polar orthorhombic (Pca21) ZrO2 with Ga on 12.5% of the cation sites and F on 6.25% of the anion sites (stress-free, one quasi-random Zr28Ga4O60F4 cell) was studied in DFT (r2SCAN), where its mean strain-clamped static permittivity, electronic plus ionic equals 30.2, its κ along the long axis a (static, fixed strain) equals 21.3, its static relative permittivity ε_r along the b axis at constant strain equals 27.6 and its polar-axis (c) static dielectric constant, strain-clamped equals 41.8.
P42/nmc-phase ZrO2 whose cation sites are 6.25% Al and whose O sites are 1.56% vacant, the vacancies compensating the dopant (lattice-matched to the polar phase's (111) plane under -3% biaxial strain, own minimum-energy orientation, cation disorder from a single Zr30Al2O63 SQS) was studied in r2SCAN+rVV10 (remark: this method missed its lab check; the tetragonal cell is distorted, and is tetragonal only on average; linear only in small fields), where its mean strain-clamped static permittivity, electronic plus ionic equals 36.0, its static permittivity normal to the film at fixed strain, with its fourfold axis at about 55° to the film's normal equals 42.8, its smallest principal value of ε_r^S (static) equals 18.9, its middle eigenvalue of the static dielectric tensor at fixed strain equals 36.3 and its largest principal static ε_r at constant strain equals 52.7.
Within DFT (LDA), polar o-ZrO2 with 3.12% of the cations replaced by Zn and 1.56% of the O sites left vacant as compensation ((001) film, 0% biaxial strain, one Zr31ZnO63 SQS) (remark: not checked against measurements) is found to have a mean strain-clamped static permittivity, electronic plus ionic of 24.7, a static relative permittivity ε_r along the film normal at constant strain of 26.9, a direction-averaged optical permittivity of 5.45, a κ along the long axis a (static, fixed strain) of 21.0, a static relative permittivity ε_r along the b axis at constant strain of 26.4 and a polar-axis (c) static dielectric constant, strain-clamped of 26.9.
Within r2SCAN+rVV10 with PBEsol's Born charges and ε∞, anatase TiO2 ((112) film at +3% biaxial strain, space group C2/c, the ideal anatase cell's axes a ≤ b, single domain at 0 K and fixed strain) (remark: this method missed its lab check) is found to have a directionally averaged static relative permittivity ε_r of 56.7, an out-of-plane static κ of 48.9, a total (electronic + ionic) dielectric constant along a of 69.8, a static permittivity in the b direction of 69.8 and a static permittivity parallel to the c axis of 30.7.
Within hybrid DFT (HSE06), Pb-doped monoclinic Hf0.5Zr0.5O2 (P21/c) with Pb on 9.38% of cation sites and charge-compensating vacancies on 4.69% of O sites (zero external stress, random alloy modelled by one Zr15Hf14Pb3O61 SQS) is found to have a mean strain-clamped static permittivity, electronic plus ionic of 21.0, a smallest principal value of ε_r^S (static) of 18.5, a middle eigenvalue of the static dielectric tensor at fixed strain of 21.1 and a largest principal static ε_r at constant strain of 23.4.
Within DFT (r2SCAN), Sr-doped monoclinic Hf0.5Zr0.5O2 (P21/c) with Sr on 6.25% of cation sites and charge-compensating vacancies on 3.12% of O sites (lattice-matched to the polar phase's (111) plane under +2% biaxial strain, own minimum-energy orientation, cation disorder from a single Hf15Zr15Sr2O62 SQS) (remark: not checked against measurements) is found to have a mean strain-clamped static permittivity, electronic plus ionic of 20.0, a strain-clamped static relative permittivity normal to the film, long axis at about 55° and twofold axis at about 55° to the normal, which lies in the obtuse angle of 21.0, a direction-averaged optical permittivity of 4.71, a smallest principal value of ε_r^S (static) of 16.9, a middle eigenvalue of the static dielectric tensor at fixed strain of 21.2 and a largest principal static ε_r at constant strain of 21.9.
polar orthorhombic (Pca21) ZrO2 with Y on 6.25% of the cation sites, Ga on 6.25% of the cation sites and compensating vacancies on 3.12% of the O sites (stress-free, one quasi-random Zr28Y2Ga2O62 cell) was studied in DFT (r2SCAN) (remark: the polar phase is strongly distorted; linear only in small fields), where its mean strain-clamped static permittivity, electronic plus ionic equals 33.2, its κ along the long axis a (static, fixed strain) equals 21.2, its static relative permittivity ε_r along the b axis at constant strain equals 28.3 and its polar-axis (c) static dielectric constant, strain-clamped equals 50.1.
Within r2SCAN+rVV10, charge-compensated Gd/Ce co-doped polar orthorhombic HfO2 (Pca2_1) with Gd on 6.25% and Ce on 3.12% of cation sites and vacancies on 1.56% of O sites (zero external stress, random alloy modelled by one Hf29Gd2CeO63 SQS) is found to have a mean strain-clamped static permittivity, electronic plus ionic of 21.9, a κ along the long axis a (static, fixed strain) of 19.4, a static relative permittivity ε_r along the b axis at constant strain of 23.1 and a polar-axis (c) static dielectric constant, strain-clamped of 23.1.
Within DFT (LDA), a rutile TiO2 supercell (8 formula units) with 2 La and 1 W substituting for Ti atoms (minimum-energy configuration among those tried, relaxed to σ = 0, SG P1, ideal rutile axes a ≤ b, one domain, 0 K, constant strain) (remark: the same calculation in r2SCAN+rVV10 missed its lab check; the rutile cell is partly reconstructed; undoped rutile TiO2 comes out much too soft) is found to have a directionally averaged static relative permittivity ε_r of 25.7, a total (electronic + ionic) dielectric constant along a of 27.3, a static permittivity in the b direction of 28.0 and a static permittivity parallel to the c axis of 21.9.
Within hybrid DFT (HSE06), polar o-ZrO2 with 9.38% of the cations replaced by Sr and 4.69% of the O sites left vacant as compensation (zero external stress, random alloy modelled by one Zr29Sr3O61 SQS) (remark: the polar phase is strongly distorted) is found to have a mean strain-clamped static permittivity, electronic plus ionic of 26.8, a κ along the long axis a (static, fixed strain) of 22.5, a static relative permittivity ε_r along the b axis at constant strain of 26.7 and a polar-axis (c) static dielectric constant, strain-clamped of 31.3.
Within DFT (PBEsol), polar o-ZrO2 with 6.25% of the cations replaced by Sr and 3.12% of the O sites left vacant as compensation ((111) film, -2% biaxial strain, one Zr30Sr2O62 SQS) (remark: not checked against measurements) is found to have a mean strain-clamped static permittivity, electronic plus ionic of 28.8, a static relative permittivity ε_r along the film normal at constant strain of 32.3, a direction-averaged optical permittivity of 5.36, a κ along the long axis a (static, fixed strain) of 23.3, a static relative permittivity ε_r along the b axis at constant strain of 26.7 and a polar-axis (c) static dielectric constant, strain-clamped of 36.4.
Within DFT (PBEsol), a superlattice built from repeated rutile TiO2/HfO2 (100) bilayers (1 and 1 cation planes in turn, stress-free, space group Cmm2, the ideal rutile cell's axes, single domain at 0 K and fixed strain) (remark: the same calculation in r2SCAN+rVV10 missed its lab check; the cell is polar, so this may be a frozen ferroelectric's response; its symmetry isn't settled; undoped rutile TiO2 comes out much too soft) is found to have a directionally averaged static relative permittivity ε_r of 34.8, a static dielectric constant along the stacking direction of 37.9, a total (electronic + ionic) dielectric constant along a of 37.9, a static permittivity in the b direction of 37.9 and a static permittivity parallel to the c axis of 28.7.
Within DFT (r2SCAN), Hf0.5Zr0.5O2, tetragonal, S.G. P42/nmc (lattice-matched to the polar phase's (111) plane under -3% biaxial strain, own minimum-energy orientation, cation disorder from a single Hf16Zr16O64 SQS) (remark: the same calculation in r2SCAN+rVV10 missed its lab check; the tetragonal cell is distorted, and is tetragonal only on average) is found to have a mean strain-clamped static permittivity, electronic plus ionic of 21.3, a static permittivity normal to the film at fixed strain, with its fourfold axis at about 55° to the film's normal of 12.6, a smallest principal value of ε_r^S (static) of 12.3, a middle eigenvalue of the static dielectric tensor at fixed strain of 17.1 and a largest principal static ε_r at constant strain of 34.5.
polar o-Hf0.5Zr0.5O2 with 3.12% of the cations replaced by Ba and 1.56% of the O sites left vacant as compensation ((001) film, -2% biaxial strain, one Zr16Hf15BaO63 SQS) was studied in DFT (r2SCAN) (remark: not checked against measurements), where its mean strain-clamped static permittivity, electronic plus ionic equals 22.3, its static relative permittivity ε_r along the film normal at constant strain equals 24.7, its direction-averaged optical permittivity equals 4.87, its κ along the long axis a (static, fixed strain) equals 19.6, its static relative permittivity ε_r along the b axis at constant strain equals 22.6 and its polar-axis (c) static dielectric constant, strain-clamped equals 24.7.
HfO2, tetragonal, S.G. P42/nmc, 9.38% of cation sites occupied by Ce (zero external stress, random alloy modelled by one Hf29Ce3O64 SQS) was studied in DFT (LDA) (remark: the same calculation in r2SCAN+rVV10 missed its lab check; functionals disagree widely), where its mean strain-clamped static permittivity, electronic plus ionic equals 46.1, its smallest principal value of ε_r^S (static) equals 21.9, its middle eigenvalue of the static dielectric tensor at fixed strain equals 50.0 and its largest principal static ε_r at constant strain equals 66.5.
tetragonal (P42/nmc) ZrO2 with Be on 3.12% of the cation sites and compensating vacancies on 1.56% of the O sites (clamped to the polar phase's (001) plane at -2% biaxial strain, in its own lowest orientation, one quasi-random Zr31BeO63 cell) was studied in DFT (PBEsol) (remark: the same calculation in r2SCAN+rVV10 missed its lab check), where its mean strain-clamped static permittivity, electronic plus ionic equals 41.5, its clamped out-of-plane static dielectric constant with the c axis lying in the film plane equals 54.3, its smallest principal value of ε_r^S (static) equals 20.9, its middle eigenvalue of the static dielectric tensor at fixed strain equals 47.6 and its largest principal static ε_r at constant strain equals 55.9.
tetragonal (P42/nmc) Hf0.5Zr0.5O2 with Mg on 3.12% of the cation sites and compensating vacancies on 1.56% of the O sites (clamped to the polar phase's (111) plane at -2% biaxial strain, in its own lowest orientation, one quasi-random Zr16Hf15MgO63 cell) was studied in r2SCAN+rVV10 (remark: this method missed its lab check; the tetragonal cell is distorted, and is tetragonal only on average), where its mean strain-clamped static permittivity, electronic plus ionic equals 30.8, its static permittivity normal to the film at fixed strain, with its fourfold axis at about 55° to the film's normal equals 32.1, its smallest principal value of ε_r^S (static) equals 18.2, its middle eigenvalue of the static dielectric tensor at fixed strain equals 36.1 and its largest principal static ε_r at constant strain equals 38.0.
monoclinic (P21/c) HfO2 with Gd on 12.5% of the cation sites and compensating vacancies on 3.12% of the O sites (stress-free, one quasi-random Hf28Gd4O62 cell) was studied in hybrid DFT (HSE06), where its mean strain-clamped static permittivity, electronic plus ionic equals 17.1, its smallest principal value of ε_r^S (static) equals 15.0, its middle eigenvalue of the static dielectric tensor at fixed strain equals 17.4 and its largest principal static ε_r at constant strain equals 18.9.
TiO2 (anatase, 8 f.u.) with La on 2 of the Ti sites and F on 2 of the O sites (most stable configuration found, cell and ions fully relaxed, P-1 symmetry, ideal anatase axes (a ≤ b), single-domain response at fixed strain, T = 0 K) was studied in DFT (PBEsol) (remark: the same calculation in r2SCAN+rVV10 missed its lab check; the anatase cell is partly reconstructed), where its directionally averaged static relative permittivity ε_r equals 47.1, its total (electronic + ionic) dielectric constant along a equals 34.8, its static permittivity in the b direction equals 69.8 and its static permittivity parallel to the c axis equals 36.8.
the polar Pca2₁ phase of ZrO2 with 12.5 cat.% Ti ((001) film, +2% biaxial strain, one Zr28Ti4O64 SQS) was studied in r2SCAN+rVV10 (remark: not checked against measurements; the polar phase is strongly distorted), where its mean strain-clamped static permittivity, electronic plus ionic equals 38.7, its static relative permittivity ε_r along the film normal at constant strain equals 48.6, its direction-averaged optical permittivity equals 5.19, its κ along the long axis a (static, fixed strain) equals 23.2, its static relative permittivity ε_r along the b axis at constant strain equals 44.5 and its polar-axis (c) static dielectric constant, strain-clamped equals 48.6.
La/Al co-doped SrTiO3 perovskite (1 La replacing Sr and 1 Al replacing Ti per 4 f.u.) (lowest arrangement found, (001) film clamped to the lattice of SrRuO3, space group P1, pseudocubic axes a ≤ b, single domain at 0 K and fixed strain) was studied in DFT (LDA) (remark: the same calculation in r2SCAN+rVV10 missed its lab check; for one orientation of the dopants; the cell is polar, so this may be a frozen ferroelectric's response; omits the quantum motion that keeps real SrTiO3 non-polar), where its directionally averaged static relative permittivity ε_r equals 130, its out-of-plane static κ equals 53.0, its total (electronic + ionic) dielectric constant along a equals 161, its static permittivity in the b direction equals 176 and its static permittivity parallel to the c axis equals 53.0.
Within DFT (r2SCAN), yttrium and tantalum co-doped HfO2, monoclinic P21/c polymorph, 3.12% and 3.12% of cation sites respectively (zero external stress, random alloy modelled by one Hf30YTaO64 SQS) is found to have a mean strain-clamped static permittivity, electronic plus ionic of 17.9, a smallest principal value of ε_r^S (static) of 14.7, a middle eigenvalue of the static dielectric tensor at fixed strain of 18.6 and a largest principal static ε_r at constant strain of 20.5.
Within DFT (PBEsol), Sm-doped monoclinic HfO2 (P21/c) with Sm on 12.5% of cation sites and charge-compensating vacancies on 3.12% of O sites (zero external stress, random alloy modelled by one Hf28Sm4O62 SQS) is found to have a mean strain-clamped static permittivity, electronic plus ionic of 18.4, a smallest principal value of ε_r^S (static) of 15.8, a middle eigenvalue of the static dielectric tensor at fixed strain of 18.9 and a largest principal static ε_r at constant strain of 20.6.
a rutile TiO2 supercell (8 formula units) with 1 Ga and 1 Sb substituting for Ti atoms (most stable arrangement identified, unstressed, Imm2 (No. 44), ideal rutile frame with a ≤ b, mechanically clamped monodomain at 0 K) was studied in r2SCAN+rVV10 with PBEsol's Born charges and ε∞ (remark: this method missed its lab check; the cell is polar, so this may be a frozen ferroelectric's response; undoped rutile TiO2 comes out much too soft), where its directionally averaged static relative permittivity ε_r equals 143, its total (electronic + ionic) dielectric constant along a equals 151, its static permittivity in the b direction equals 151 and its static permittivity parallel to the c axis equals 125.